First-principles data

calcium lanthanum telluride (CaLa2Te4) (space group I-42d) / r²SCAN+rVV10 / crystal density 6.13 g cm⁻³ / energy relative to the most stable decomposition products 19 meV per atom / cohesion energy 4.83 eV per atom
lithium iron oxide (Li3FeO4) (space group Cmmm) / r²SCAN+U / crystal density 3.61 g cm⁻³ / energy relative to the most stable decomposition products 79 meV per atom / electronic DOS g(E_F) 0.14 per eV per atom
magnesium dimolybdate (space group P2_1/c) / DFT-r2SCAN / crystal density 3.44 g cm⁻³ / energy relative to the most stable decomposition products 6 meV per atom / cohesion energy 5.60 eV per atom
PtGeTe (space group P2_13) / r²SCAN+D4 / crystal density 10.63 g cm⁻³ / energy relative to the most stable decomposition products 26 meV per atom
GeSbAsSe4 (space group R3m) / r²SCAN+rVV10 / crystal density 5.76 g cm⁻³ / energy relative to the most stable decomposition products 74 meV per atom / cohesion energy 3.14 eV per atom
sodium copper phosphide (Na2CuP) (space group Cmcm) / rev-vdW-DF2 / crystal density 2.99 g cm⁻³ / energy relative to the most stable decomposition products -39 meV per atom
sodium bismuth hydride (Na5Bi2H) (space group Amm2) / DFT-r2SCAN / crystal density 4.01 g cm⁻³ / energy relative to the most stable decomposition products 60 meV per atom
PbReO4I (space group Pmn2_1) / r²SCAN+rVV10 / crystal density 7.24 g cm⁻³ / energy relative to the most stable decomposition products 10 meV per atom / cohesion energy 4.95 eV per atom